DFT results

crystal & space group & system & theory & remark & result \\
\hline
tetragonal MnPt$_4$Pd$_3$ & I4/mmm & - & DFT-PBEsol & - & electronic DOS in a window of about ±0.4 eV centered on the Fermi energy 1.186 states/eV per atom; spin polarization ratio near the Fermi energy 18.15 %; maximum site-projected spin moment 3.690 μB \\
SrMg6Ag2 & P4/mmm & Y substituting for Sr, 1 in 4 & DFT-PBEsol & - & electronic DOS in a window of about ±0.4 eV centered on the Fermi energy 0.441 states/eV per atom \\
monoclinic NbMoS$_3$Se & Cm & Bi atom occupying a Se lattice site (Bi$_\text{Se}$) (next to 3 Mo), 1 out of 6 & DFT (LDA) & - & electronic DOS in a window of about ±0.4 eV centered on the Fermi energy 0.452 states/eV per atom; maximum site-projected spin moment 0.001 μB \\
orthorhombic Pd$_2$Ni$_3$PtSi$_4$ & Amm2 & - & DFT-PBEsol & - & electronic DOS in a window of about ±0.4 eV centered on the Fermi energy 0.191 states/eV per atom; modulus of rigidity (Hill average) 59.50 GPa; E$_{VRH}$ 162.8 GPa; highest Γ-point phonon frequency of the simulation cell 427.3 1/cm; mixing energy relative to PdNi$_2$Si$_2$ and PdPt$_2$Si$_2$ in the P4/mbm structure 18.99 meV per atom; VRH Poisson's ratio 0.368 \\
tetragonal ScFe$_4$Al$_8$ & I4/mmm & neutral vacancy on the Al sublattice (V$_\text{Al}$) (14-fold site), 26 atoms per supercell & SCAN+rVV10 & - & electronic DOS in a window of about ±0.4 eV centered on the Fermi energy 0.506 states/eV per atom; spin polarization ratio near the Fermi energy -37.53 %; net spin magnetisation per cell 14.02 μB; maximum site-projected spin moment 2.083 μB \\
tetragonal Mn$_2$IrCo$_2$PtAl$_2$ & P$\bar{4}$m2 & Zn atom occupying an Ir lattice site (Zn$_\text{Ir}$), 1 out of 4 & DFT-PBEsol & - & electronic DOS in a window of about ±0.4 eV centered on the Fermi energy 0.430 states/eV per atom; spin polarization ratio near the Fermi energy 56.14 %; net spin magnetisation per cell 35 μB; maximum site-projected spin moment 3.128 μB \\
Ba₂YSnO₆ (barium yttrium tin oxide) & Fm3̄m & C atom occupying an O lattice site, 16.7% C-doped & DFT-PBEsol & - & electronic DOS in a window of about ±0.4 eV centered on the Fermi energy 0.452 states/eV per atom \\
monoclinic HfZr$_2$TaSe$_8$ & C2/m & Cl atom occupying a Se lattice site (Cl$_\text{Se}$) (site 4 of 4), 1 out of 16 & r²SCAN+D3(BJ) & - & electronic DOS in a window of about ±0.4 eV centered on the Fermi energy 0.373 states/eV per atom \\
Ti$_2$GaC MAX phase & - & O atom occupying a C lattice site (O$_\text{C}$), 1 out of 8 & r²SCAN+D3(BJ) & - & electronic DOS in a window of about ±0.4 eV centered on the Fermi energy 0.358 states/eV per atom \\
Ca2CoNi3P4 & P-4m2 & neutral Co vacancy, 40-atom cell & DFT-r2SCAN & - & electronic DOS in a window of about ±0.4 eV centered on the Fermi energy 0.455 states/eV per atom; spin polarization ratio near the Fermi energy -3.09 %; net spin magnetisation per cell 4.731 μB; maximum site-projected spin moment 1.282 μB \\
trigonal MnFePdNi & P3m1 & Pt atom occupying a Ni lattice site (Pt$_\text{Ni}$), x_Pt = 11.1% & DFT-PBEsol & doubtful & electronic DOS in a window of about ±0.4 eV centered on the Fermi energy 1.165 states/eV per atom; spin polarization ratio near the Fermi energy 1.62 %; net spin magnetisation per cell 2.704 μB; maximum site-projected spin moment 1.793 μB \\
Sc3AsS2 & C2/m & - & HSE03 & - & electronic DOS in a window of about ±0.4 eV centered on the Fermi energy 0.382 states/eV per atom \\
rhombohedral Be$_{17}$Zr$_2$ & R$\bar{3}$m & neutral vacancy on the Be sublattice (V$_\text{Be}$) (12-fold site), 38 atoms per supercell & DFT-HSE06 & - & electronic DOS in a window of about ±0.4 eV centered on the Fermi energy 0.157 states/eV per atom \\
trigonal Nb$_2$WSi$_3$C$_6$ & P3m1 & As atom occupying a C lattice site (As$_\text{C}$) (site 1 of 6), 1 out of 24 & vdW-DF2 & - & electronic DOS in a window of about ±0.4 eV centered on the Fermi energy 0.333 states/eV per atom \\
rhombohedral Ti$_3$Hf$_2$C$_2$N$_3$ & R$\bar{3}$m & W atom occupying a Hf lattice site (W$_\text{Hf}$), 1 out of 8 & DFT-HSE06 & - & electronic DOS in a window of about ±0.4 eV centered on the Fermi energy 0.257 states/eV per atom \\
rhombohedral perovskite LaCuO$_3$ & - & F atom occupying an O lattice site (F$_\text{O}$), 1 out of 24 & r²SCAN+D3(BJ)-ATM & - & electronic DOS in a window of about ±0.4 eV centered on the Fermi energy 0.249 states/eV per atom \\